[DFT (r2SCAN)] symmetrical tilt grain boundary (10-15)[1-210] in hcp titanium (remark: not checked against measurements; r2SCAN puts another bulk phase lower): work of separation to the crystal's plain, relaxed faces = 3.38 J/m²